When amorphous Ti54B36N10 (melt-quenched) is calculated with PBEsol (remark: some light atoms bonded to each other; a learned potential made the glass), the density is 4.63 g/cm³.

We ran r2SCAN+rVV10 on Hf0.5Zr0.5O2 in the tetragonal P42/nmc structure with Bi replacing 18.8% of the cations, charge-balanced by vacancies on 4.69% of the O sites (stress-free, Hf13Zr13Bi6O61 SQS supercell, one configuration) (remark: the tetragonal cell is distorted, and is tetragonal only on average) and found that its density is 8.570 g/cm³ and its effective polar phonon frequency is 227 cm-1.

We ran r2SCAN+rVV10 on ZrO2 in the tetragonal P42/nmc structure with Zn replacing 6.25% of the cations, charge-balanced by vacancies on 3.12% of the O sites (stress-free, Zr30Zn2O62 SQS supercell, one configuration) and found that its density is 5.992 g/cm³ and its effective polar phonon frequency is 226 cm-1.

When wurtzite Ga0.75Sc0.25N containing 2.08 at.% lanthanum relative to total cations (stress-free, Ga35Sc12LaN48 SQS supercell, one configuration) is calculated with r2SCAN+rVV10, the density is 5.392 g/cm³, the effective polar phonon frequency (perpendicular to c) is 529 cm-1 and the effective polar phonon frequency (along c) is 466 cm-1.

When random substitution of tantalum by silicon in tantalum disilicide [P6222] (Ta-site fraction 10%, overall site fraction 3.2/100) is calculated with PBEsol (remark: many defects may have changed form on relaxing), the density is 8.58 g/cm³ and the volume change from the perfect crystal with as many sites (uncertain by 0.5 points or more) is 0.3 %.

When anion-substituted WZ AlN ([P] = 8.33% of anions) (supercell of Al48P4N44, σij = 0 for all components) is calculated with r2SCAN+rVV10, the density is 3.201 g/cm³, the effective polar phonon frequency (perpendicular to c) is 644 cm-1 and the effective polar phonon frequency (along c) is 565 cm-1.

When WOCl4 (solid) (chain structure, space group I4, 1 formula unit per primitive cell) is calculated with rev-vdW-DF2, the density is 4.046 g/cm³, the lattice constant a is 8.489 Å, the lattice constant c is 3.891 Å and the lowest optical phonon wavenumber at Γ is 81 cm-1.

We ran r2SCAN+rVV10 on O-deficient, Al-doped monoclinic HfO2 (P21/c), 12.5% of cation sites holding Al and 3.12% of O sites empty for charge neutrality (Hf28Al4O62 SQS supercell, one configuration, matched to the polar phase's (001) plane at 0% biaxial strain, own lowest-energy orientation) and found that its density is 9.494 g/cm³ and its effective polar phonon frequency is 338 cm-1.

When wurtzite GaN containing 8.33 at.% boron relative to total cations ((0001) film, εxx = εyy = -2%, single SQS cell (Ga44B4N48)) is calculated with r2SCAN+rVV10, the density is 6.265 g/cm³, the effective polar phonon frequency (perpendicular to c) is 602 cm-1 and the effective polar phonon frequency (along c) is 552 cm-1.

We ran rev-vdW-DF2 on solid Rh(C13H19)(cod) (C13H19 has SMILES C=C(C)[CH-]C1=CCC2CC1C2(C)C) (molecular crystal, space group P21, 4 formula units per primitive cell, hypothetical packing copied from the Ir analogue) and found that its density is 1.477 g/cm³ and its lattice constant along the unique axis is 24.232 Å.

When a-Ti36Al54C10 (rapidly cooled from the liquid state) is calculated with PBEsol (remark: some light atoms bonded to each other; a learned potential made the glass), the density is 3.57 g/cm³.

When P42/nmc-phase ZrO2 whose cation sites are 3.12% Gd and whose anion sites are 1.56% F (stress-free, Zr31GdO63F SQS supercell, one configuration) is calculated with r2SCAN+rVV10, the density is 6.156 g/cm³ and the effective polar phonon frequency is 205 cm-1.

We ran r2SCAN+rVV10 on tetragonal HfO2 in P42/nmc with La at 3.12% and Gd at 3.12% of the cation sites and O vacancies at 1.56% of the O sites for charge neutrality (stress-free, Hf30LaGdO63 SQS supercell, one configuration) (remark: the tetragonal cell is distorted, and is tetragonal only on average) and found that its density is 10.300 g/cm³ and its effective polar phonon frequency is 250 cm-1.

We ran PBEsol on a random distribution of titanium vacancies in titanium mononitride [Fm-3m] (Ti-site fraction 12%, overall site fraction 5.8/100) and found that its density is 5.09 g/cm³ and its volume change from the perfect crystal with as many sites (uncertain by 0.5 points or more) is -1.5 %.

We ran r2SCAN+rVV10 on wurtzite-type AlN with magnesium substituted on 12.5% and tungsten on 4.17% of the cation sites (stress-free, Al40Mg6W2N48 SQS supercell, one configuration) and found that its density is 3.635 g/cm³, its effective polar phonon frequency (perpendicular to c) is 630 cm-1 and its effective polar phonon frequency (along c) is 558 cm-1.

We ran r2SCAN+rVV10 on polar orthorhombic (Pca21) HfO2 with Sr on 3.12% of the cation sites and compensating vacancies on 1.56% of the O sites ((111) film at -3% biaxial strain, one quasi-random Hf31SrO63 cell) and found that its density is 10.690 g/cm³ and its effective polar phonon frequency is 321 cm-1.